Boltzmann equation in PET-MAD, on a structure that the potential relaxed and DFT didn't gives sulvanite-type NbCu3Te4 (temperature: 300) a share of the lattice thermal conductivity that is tunnelling between modes at 300 K by the Boltzmann equation in a learned potential of 0.90 %, a share of the heat-carrying phonons' scattering that is by four-phonon collisions at 300 K by the Boltzmann equation in a learned potential of 15.4 %, a free path beyond which half of the heat is carried at 300 K by the Boltzmann equation in a learned potential of 105.3 nm, a lattice thermal conductivity along a at 300 K by the Boltzmann equation in a learned potential of 6.22 W/(m K), a lattice thermal conductivity along b at 300 K by the Boltzmann equation in a learned potential of 6.22 W/(m K) and a lattice thermal conductivity along c at 300 K by the Boltzmann equation in a learned potential of 6.22 W/(m K).